Calculated properties

When tetragonal FeOsZn (space group No. 129) is calculated with r2SCAN meta-GGA, the second-order elastic constant C$_{11}$ is 403 GPa, the second-order elastic constant C$_{12}$ is 46.2 GPa, the second-order elastic constant C$_{13}$ is 116 GPa, the second-order elastic constant C$_{33}$ is 211 GPa, the second-order elastic constant C$_{44}$ is 95.4 GPa and the second-order elastic constant C$_{66}$ is 92.3 GPa.
When ZnMn3Fe8O16 (space group R3m) is calculated with r2SCAN+U, the second-order elastic constant C$_{11}$ is 277 GPa, the second-order elastic constant C$_{12}$ is 131 GPa, the second-order elastic constant C$_{13}$ is 117 GPa, the second-order elastic constant C$_{33}$ is 291 GPa, the second-order elastic constant C$_{44}$ is 59.2 GPa and the second-order elastic constant C$_{14}$ is -19.4 GPa.
When rhombohedral Y$_8$Bi$_3$Te$_4$Se (space group No. 166) is calculated with r2SCAN+rVV10, the second-order elastic constant C$_{11}$ is 114 GPa, the second-order elastic constant C$_{12}$ is 34.7 GPa, the second-order elastic constant C$_{13}$ is 50.9 GPa, the second-order elastic constant C$_{33}$ is 93.5 GPa, the second-order elastic constant C$_{44}$ is 56.2 GPa and the second-order elastic constant C$_{14}$ is -23.6 GPa.
We ran r2SCAN meta-GGA on orthorhombic Ni$_2$ZnP (space group No. 62) and found that its second-order elastic constant C$_{11}$ is 191 GPa, its second-order elastic constant C$_{12}$ is 140 GPa, its second-order elastic constant C$_{13}$ is 131 GPa, its second-order elastic constant C$_{22}$ is 333 GPa, its second-order elastic constant C$_{23}$ is 128 GPa and its second-order elastic constant C$_{33}$ is 194 GPa.
When hexagonal ordered Mg$_2$RuGe$_{0.5}$Si$_{0.5}$ (space group No. 187) is calculated with r2SCAN meta-GGA, the second-order elastic constant C$_{11}$ is 207 GPa, the second-order elastic constant C$_{12}$ is 109 GPa, the second-order elastic constant C$_{13}$ is 55.7 GPa, the second-order elastic constant C$_{33}$ is 107 GPa and the second-order elastic constant C$_{44}$ is 58.4 GPa.
When orthorhombic Cu$_4$Au$_2$Al (space group No. 65) is calculated with r2SCAN meta-GGA, the second-order elastic constant C$_{44}$ is 47.7 GPa, the second-order elastic constant C$_{55}$ is 59.5 GPa and the second-order elastic constant C$_{66}$ is 56.2 GPa.
We ran r2SCAN+U on TaVO4 (space group I41md) and found that its second-order elastic constant C$_{11}$ is 495 GPa, its second-order elastic constant C$_{12}$ is 33.0 GPa, its second-order elastic constant C$_{13}$ is 156 GPa, its second-order elastic constant C$_{33}$ is 404 GPa, its second-order elastic constant C$_{44}$ is 96.8 GPa and its second-order elastic constant C$_{66}$ is 48.1 GPa.
We ran r2SCAN meta-GGA on tetragonal Mg$_2$FeRh$_4$Ge (space group No. 123) and found that its second-order elastic constant C$_{11}$ is 306 GPa, its second-order elastic constant C$_{12}$ is 109 GPa, its second-order elastic constant C$_{13}$ is 121 GPa, its second-order elastic constant C$_{33}$ is 295 GPa, its second-order elastic constant C$_{44}$ is 95.8 GPa and its second-order elastic constant C$_{66}$ is 84.8 GPa.